crystal  space group  system  theory  remark  result
alpha-aluminum oxide  -  Ga(Al)–Ga(Al), charge -1, spin 1/2, about C1 symmetry, nucleus: O with 2 Al at 1.80 to 1.89 Å and 1 Ga at 1.86 Å, 2.29 Å from the atom with the most spin  r2SCAN on HSE06 geometries  this charge is never the stable one  quadrupole coupling eQVzz/h of ¹⁷O -3.12 MHz; net spin on the atom (in its Voronoi cell) 0.045 electrons
beta-Ga2O3  C2/m  Be on Ga's site next to Sn on Ga's site, charge +1, spin 1/2, on the Ga site with 4 O at a mean 1.84 Å and the Ga site with 6 O at a mean 2.00 Å, about Cs symmetry, nucleus: O with 1 Be at 1.95 Å and 2 Ga at 2.10 Å, with the most spin  r2SCAN on HSE06 geometries  -  quadrupole coupling eQVzz/h of ¹⁷O -12.8 MHz; net spin on the atom (in its Voronoi cell) 0.842 electrons
monoclinic hafnia  P2₁/c  Ba(Hf)–Ta(Hf), charge 0, spin 1/2, about C1 symmetry, nucleus: O with 3 Hf at 2.05 to 2.12 Å, 2.67 Å from the atom with the most spin  r2SCAN on HSE06 geometries  this charge is never the stable one  quadrupole coupling eQVzz/h of ¹⁷O -0.53 MHz; net spin on the atom (in its Voronoi cell) 0.027 electrons
hafnon (hafnium orthosilicate)  -  B(Si)–Ti(Hf), charge 0, spin 1/2, about Cs symmetry, nucleus: O with 1 Si at 1.62 Å, 1 Hf at 2.09 Å and 1 Ti at 2.26 Å, 2.67 Å from the atom with the most spin, mean of 2 alike  r2SCAN on HSE06 geometries  a lower, rearranged state exists  quadrupole coupling eQVzz/h of ¹⁷O 2.85 MHz; net spin on the atom (in its Voronoi cell) 0.021 electrons
monoclinic ZrO2  P21/c  C on O's site next to Mg on Zr's site, charge -1, spin 1/2, on the O site with 3 Zr at a mean 2.09 Å, about C1 symmetry, nucleus: O with 4 Zr at 2.15 to 2.29 Å, 4.77 Å from the atom with the most spin  r2SCAN on HSE06 geometries  this charge is never the stable one  quadrupole coupling eQVzz/h of ¹⁷O -0.54 MHz; net spin on the atom (in its Voronoi cell) 0.007 electrons
cubic yttria  -  Ge(Y)–Zr(Y), charge +1, spin 1/2, on the Y site with 6 O at a mean 2.28 Å and the Y site with 6 O at a mean 2.28 Å, about C1 symmetry, nucleus: O with 1 Zr at 2.00 Å and 2 Y at 2.21 to 2.30 Å, 3.04 Å from the atom with the most spin  PBEsol on HSE06 geometries  this charge is never the stable one; the sign means little, as η is near 1  quadrupole coupling eQVzz/h of ¹⁷O -1.11 MHz
low quartz (silicon dioxide)  -  Mg(Si)–Liᵢ, charge 0, spin 1/2, about C1 symmetry, nucleus: O with 2 Si at 1.60 to 1.63 Å, 2.53 Å from the atom with the most spin  r2SCAN on HSE06 geometries  -  quadrupole coupling eQVzz/h of ¹⁷O -4.53 MHz; net spin on the atom (in its Voronoi cell) 0.064 electrons
rock-salt magnesia  -  F(O)–N(O), charge +1, spin 1/2, about C2 symmetry, nucleus: O with 6 Mg at 2.08 to 2.15 Å, 2.92 Å from the atom with the most spin, mean of 2 alike  r2SCAN on HSE06 geometries  -  quadrupole coupling eQVzz/h of ¹⁷O -0.43 MHz; net spin on the atom (in its Voronoi cell) 0.034 electrons